Simulation summary

| Crystal | Space group | Functional | Result |
|---|---|---|---|
| Pb3TiO6 (lead titanium oxide) | Cmc21 | r2SCAN+rVV10 | density 8.36 g/cm³; energy above competing phases 113 meV/atom; cohesive energy 4.90 eV/atom |
| Hf6Ge7Se7 | Cmc21 | r2SCAN+rVV10 | density 9.39 g/cm³; energy above competing phases 66 meV/atom; cohesive energy 5.35 eV/atom; states at Fermi level 0.12 per eV per atom |
| Co2NiGe3 (cobalt nickel germanide) | Pnma | DFT-r2SCAN | density 8.36 g/cm³; energy above competing phases 15 meV/atom; cohesive energy 4.43 eV/atom; states at Fermi level 0.15 per eV per atom |
| intermetallic WPtAg | P2/m | DFT-r2SCAN | density 16.94 g/cm³; energy above competing phases 160 meV/atom; cohesive energy 5.52 eV/atom; states at Fermi level 0.63 per eV per atom |
| Hf2In2C (hafnium indium carbide) | R-3m | DFT-r2SCAN | density 10.23 g/cm³; energy above competing phases 34 meV/atom; cohesive energy 5.65 eV/atom; states at Fermi level 0.33 per eV per atom |
| Zn5O2(PO4)2 | I-42d | r2SCAN+rVV10 | density 4.28 g/cm³; energy above competing phases 62 meV/atom; cohesive energy 4.55 eV/atom |
| Rh2WO6 (rhodium tungsten oxide) | P-31m | DFT-PBEsol | density 8.71 g/cm³; energy above competing phases 76 meV/atom; states at Fermi level 0.08 per eV per atom |
| Sr2CaNiCu2 | Cmcm | DFT-r2SCAN | density 4.28 g/cm³; energy above competing phases 58 meV/atom; cohesive energy 3.05 eV/atom; states at Fermi level 0.44 per eV per atom |
| CoAu3Sb8 (cobalt gold antimonide) | R-3 | DFT-r2SCAN | density 9.44 g/cm³; energy above competing phases 18 meV/atom; cohesive energy 3.01 eV/atom; states at Fermi level 0.47 per eV per atom |
| ScTa3C3 (scandium tantalum carbide) | Cmcm | DFT-PBEsol | density 11.75 g/cm³; energy above competing phases 37 meV/atom; states at Fermi level 0.36 per eV per atom |
| CsNb3SnSb4 | P6/mmm | r2SCAN+rVV10 | density 6.36 g/cm³; cohesive energy 4.35 eV/atom; states at Fermi level 0.26 per eV per atom |
| Ag2MgSiSe3S | Cm | r2SCAN+rVV10 | density 4.67 g/cm³; energy above competing phases 68 meV/atom; cohesive energy 3.63 eV/atom |
| Cd2ZnSe3 (cadmium zinc selenide) | Imm2 | r2SCAN+rVV10 | density 5.56 g/cm³; energy above competing phases 8 meV/atom; cohesive energy 2.83 eV/atom |
| intermetallic W3Mo3Ga2 | P4mm | DFT-r2SCAN | density 13.11 g/cm³; energy above competing phases 99 meV/atom; cohesive energy 5.82 eV/atom; states at Fermi level 0.65 per eV per atom |
| Cu3O4 | C2/c | r2SCAN+U+rVV10 | density 5.69 g/cm³; energy above competing phases 158 meV/atom |
| Pd4Be3P | I4/mmm | DFT-r2SCAN | density 7.70 g/cm³; cohesive energy 4.40 eV/atom; states at Fermi level 0.277 per eV per atom |